* Al3AuNb2 (P63/mmc, hexagonal), (10-11) slab: r2SCAN+rVV10 E_surf 2.34 J/m^2
* GaHg2AgTe4 (I-42m, tetragonal), (1 1 0) slab: r2SCAN+rVV10 E_surf 0.33 J/m^2
* PS2 (P21, monoclinic), (1 2 -1) slab: r2SCAN+rVV10 E_surf 0.20 J/m^2
* InAg2Mg (Fm-3m, cubic), (2 1 1) slab: DFT (r2SCAN) E_surf 0.91 J/m^2
* RhPbTe (P21/c, monoclinic), (1 0 0) slab: DFT (r2SCAN) E_surf 0.63 J/m^2
* LaBaSi2 (Cmcm, orthorhombic), (0 4 1) slab: DFT (r2SCAN) E_surf 0.62 J/m^2
* Ti2ScO5 (C2/c, monoclinic), (1 1 -2) slab: DFT (r2SCAN) E_surf 1.20 J/m^2
* Co3Mn2Si (Cmmm, orthorhombic), (0 0 1) slab: DFT (r2SCAN) E_surf 2.41 J/m^2